First-principles data

InCa₂N [Cmcm], n-type carriers by r2SCAN + SOC (remark: The undoped crystal's own electrons and holes change the coefficient by 10 μV/K or more up to 10²¹ per cm³ at 300 K, up to 10²¹ at 600 K and up to 10²¹ at 900 K, and the second set's often at heavier doping and lower temperature too. Those values, of which some even have their sign reversed, hang on the overlap, and on giving electrons and holes the same relaxation time. r2SCAN can close a real gap. HSE06 gives these bands no gap) → Seebeck coefficient at 300 K (doping 1e+21 per cm³) 4 μV/K